Computed values

Ca2Ir3RhP4 (calcium iridium rhodium phosphide) [C222]
functional: PBEsol
DOS within ~0.4 eV of E_F: 0.424 states/eV per atom

Au8AgZn6 intermetallic, (0001) thin film, about 11 Å thick (on the ordered crystal's own axes), with Pd for the outermost Au
functional: r²SCAN
remark: doubtful
DOS within ~0.2 eV of E_F: 0.339 states/eV per atom

WRh3Al2 intermetallic, (101) thin film, about 11 Å thick ({301} on the underlying tetragonal axes), with Co for the outermost Al
functional: PBEsol
DOS within ~0.2 eV of E_F: 0.699 states/eV per atom
spin polarization around the Fermi energy: -20.29 %
maximum spin magnetic moment on a single atom: 2.071 Bohr magnetons

TaGaOCl4 [C2], 2D sheet, 1 layer
functional: rVV10
electron effective mass: 0.71 m_0

PdAl [P213], Cu substituting for Pd, 1 in 16
functional: PBEsol
remark: doubtful
substitution energy: 1.17 eV

RhCu7 intermetallic [Fm-3m], neutral Rh-on-Cu antisite (next to 10 Cu and 2 Rh), 32-atom cell
functional: TM
DOS within ~0.4 eV of E_F: 0.508 states/eV per atom

Cd2HgSe2Te [Cm], (010)-oriented surface, 11.0 Å film
functional: HSE06
valence band maximum below the vacuum level: 5.89 eV

TiNbGe (titanium niobium germanide) [P-62m], (10-10)-oriented surface, 11.9 Å film
functional: HSE06
remark: doubtful: it includes the strain energy of another functional's geometry
γ_surf: 2.47 J m⁻²

Sr6GeN2 [C2/m], (010)-oriented surface, 5.3 Å film
functional: HSEsol
remark: doubtful: it includes the strain energy of another functional's geometry
γ_surf: 0.37 J m⁻²

La8PtPd5 [I-4], neutral Pd vacancy (site 1 of 2), 28-atom cell
functional: r2SCAN+SOC
DOS within ~0.4 eV of E_F: 0.954 states/eV per atom

Sr3MnN3 (strontium manganese nitride) [Cmcm], neutral N interstitial, 28-atom cell, from the pure elements
functional: PET-OMat-S (machine-learned potential)
E_f: 0.16 eV

cadmium(II) oxide [I4/mcm]
functional: rev-vdW-DF2
remark: doubtful: it includes the strain energy of another functional's geometry
E_form: -1.06 eV per atom
experimental value: CdO (Fm-3m): formation enthalpy -254.6 kJ/mol (298 K)

NbTi2Si2C5 [P3m1]
functional: LDA
DOS within ~0.4 eV of E_F: 0.322 states/eV per atom

Ag2AlBO4 [I-4], Pb-on-Al substitution, 1 in 4
functional: r2SCAN+rVV10
total spin moment per cell: 0.926 Bohr magnetons
maximum spin magnetic moment on a single atom: 0.117 Bohr magnetons

InGaAl2BSb5 [Cm]
functional: r²SCAN
remark: doubtful: the gap is so narrow that the bands may be inverted
electron effective mass: 0.08 m_0

Ni6In2N [P4/mmm], neutral In vacancy, 36-atom cell
functional: HSE06
DOS within ~0.4 eV of E_F: 0.477 states/eV per atom

PbHgZn2Te4 (lead mercury zinc telluride) [Pmm2], neutral Pb interstitial, 32-atom cell, from the pure elements
functional: vdW-DF3-opt2
remark: doubtful: it includes the strain energy of another functional's geometry
E_f: 0.86 eV

CaZn2P2 [P-3m1], (10-11) surface, 6.1 Å film
functional: PET-OMAD-S (machine-learned potential)
γ_surf: 1.05 J m⁻²

Sc2SiSe [R-3m], (11-20) surface, 5.7 Å film
functional: LDA
remark: doubtful: it includes the strain energy of another functional's geometry
γ_surf: 1.60 J m⁻²

In2Ga2Al3Sb7 (indium gallium aluminum antimonide) [P1], Te-on-Sb substitution (site 3 of 7), 1 in 14
functional: r2SCAN+D4
calculated maximum bandgap in the neighbourhood of the Fermi energy: 0.774 eV
calculated E_LUMO − E_HOMO: 0.000 eV

NaAlSi (sodium aluminum silicide) [P4/nmm], (100)-oriented surface, 10.3 Å film
functional: PBEsol
γ_surf: 0.71 J m⁻²

Sn3PtSSe7 [P1]
functional: GW (G₀W₀@r2SCAN)
remark: doubtful
calculated maximum bandgap in the neighbourhood of the Fermi energy: 0.759 eV
calculated E_LUMO − E_HOMO: 0.759 eV

Rh2ZnGe (rhodium zinc germanide) [P4/mmm], (110)-oriented surface, 8.5 Å film
functional: BEEF-vdW
remark: doubtful
DOS within ~0.2 eV of E_F: 0.425 states/eV per atom

CoOsF6 (cobalt osmium fluoride) [R-3], (11-20)-oriented surface, 10.4 Å film
functional: r²SCAN
E_vac − E_CBM: 6.28 eV

TaPd2Cu intermetallic [P4/mmm], (110)-oriented surface, 6.0 Å film
functional: LDA
remark: doubtful: it includes the strain energy of another functional's geometry
γ_surf: 2.30 J m⁻²

BiSbTe3 [P21/m]
functional: LDA
atomic volume: 32.4 Å³ per atom

YZrAs (yttrium zirconium arsenide) [I4/mmm], (100)-oriented surface, 6.1 Å film
functional: HSE06
work function Φ: 3.22 eV

AgCuTl2Cl6 (silver copper thallium chloride) [I4/mmm], neutral Tl-on-Cl antisite (site 2 of 2), 30-atom cell, from the pure elements
functional: PET-MAD-S 1.6 (machine-learned potential)
remark: doubtful: the cell's symmetry or starting geometry may have kept it from a lower structure
E_f: -0.15 eV

ordered Ba0.5Ca1.5SnSb2 [C2]
functional: r²SCAN
calculated band gap: 0.00 eV

ordered In0.5Ga0.5P0.75As0.25 [Cm]
functional: r²SCAN
cell parameter a: 15.07 Å
unit-cell parameter b: 4.042 Å
lattice parameter c: 6.998 Å
lattice angle β of the conventional cell: 117.7 deg

Ti4Rh3 intermetallic [R-3], neutral Ti monovacancy (next to 8 Ti), 28-atom cell, Rh-rich
functional: r²SCAN
E_f: -0.25 eV

Pd5Sn intermetallic [C2/m], (100)-oriented surface, 16.5 Å film
functional: r2SCAN+SOC
remark: doubtful: it includes the strain energy of another functional's geometry
γ_surf: 1.60 J m⁻²